{"formula": "GeSiN2O", "sg": "P1, No. 1", "case": "P1 atomic arrangement with 52% mixed pairs", "xc": "SevenNet-0 (machine-learned potential)", "total-energy difference E − E(ordered Cm) [meV/atom]": -0.936}
{"formula": "W2Se3S", "sg": "R3m, No. 160", "xc": "r²SCAN+D3(BJ)", "total-energy difference E − E(ordered Cm) [meV/atom]": -0.336}
{"formula": "In2GaAlN4", "sg": "P1", "case": "P1 order with 56% unlike pairs", "xc": "HSE", "remark": "doubtful: it includes the strain energy of another functional's geometry", "total-energy difference E − E(ordered Cm) [meV/atom]": 0.440}
{"formula": "Sc3Al2InN6", "sg": "P-1, No. 2", "case": "P-1 atomic arrangement with 43% mixed pairs", "xc": "WC", "remark": "doubtful: it includes the strain energy of another functional's geometry", "total-energy difference E − E(ordered Cm) [meV/atom]": -1.625}
{"formula": "Ge2BiSbTe5", "sg": "P1, No. 1", "case": "P1 atomic arrangement with 67% mixed pairs", "xc": "rVV10", "remark": "doubtful: it includes the strain energy of another functional's geometry", "total-energy difference E − E(ordered Cm) [meV/atom]": 0.866}
{"formula": "Ge2Sb2Te5", "sg": "P-1, No. 2", "xc": "PET-MAD-S 1.6 (machine-learned potential)", "remark": "doubtful: the cells may differ in a second way, such as a distortion that only some of them made, so their differences needn't come from the stated change", "total-energy difference E − E(ordered Cm) [meV/atom]": 8.433}
{"formula": "InGa2AlSb4", "sg": "P1", "case": "P1 order with 60% unlike pairs", "xc": "PET-OMat-S (machine-learned potential)", "total-energy difference E − E(ordered Cm) [meV/atom]": -0.130}
{"formula": "InGa3AlN5", "sg": "P1, No. 1", "case": "P1 atomic arrangement with 60% mixed pairs", "xc": "LDA", "remark": "doubtful: it includes the strain energy of another functional's geometry", "total-energy difference E − E(ordered Cm) [meV/atom]": 11.80}
{"formula": "Zn4S2SeTe", "sg": "P1, No. 1", "case": "P1 atomic arrangement with 54% mixed pairs", "xc": "Stillinger-Weber (force field)", "total-energy difference E − E(ordered Cm) [meV/atom]": -0.175}
{"formula": "ZnCd3S4", "sg": "Cm, No. 8", "case": "P1 atomic arrangement with 46% mixed pairs", "xc": "r²SCAN", "total-energy difference E − E(ordered Cm) [meV/atom]": -6.744}
{"formula": "SnGeSb2Te5", "sg": "P1, No. 1", "case": "P1 atomic arrangement with 56% mixed pairs", "xc": "GGA-PBE", "remark": "doubtful: it includes the strain energy of another functional's geometry", "total-energy difference E − E(ordered Cm) [meV/atom]": -1.926}
{"formula": "TaNb3P4", "sg": "P1, No. 1", "case": "P1 atomic arrangement with 38% mixed pairs", "xc": "GGA-PBE", "total-energy difference E − E(ordered Cm) [meV/atom]": 0.057}
{"formula": "ScInN2", "sg": "P4/mmm, No. 123", "xc": "r²SCAN", "remark": "doubtful: it includes the strain energy of another functional's geometry", "total-energy difference E − E(ordered Cm) [meV/atom]": 13.60}
{"formula": "AlGa3As2Sb2", "sg": "P1, No. 1", "case": "P1 atomic arrangement with 42% mixed pairs", "xc": "r²SCAN", "remark": "doubtful: it includes the strain energy of another functional's geometry", "total-energy difference E − E(ordered Cm) [meV/atom]": -22.34}
{"formula": "Ga4PAs2Sb", "sg": "P1, No. 1", "case": "P1 atomic arrangement with 80% mixed pairs", "xc": "PET-OMat-S (machine-learned potential)", "total-energy difference E − E(ordered Cm) [meV/atom]": -2.260}
{"formula": "PbSiGe2", "sg": "P1, No. 1", "case": "P1 atomic arrangement with 58% mixed pairs", "xc": "GGA-PBEsol", "remark": "doubtful: it includes the strain energy of another functional's geometry", "total-energy difference E − E(ordered Cm) [meV/atom]": 19.97}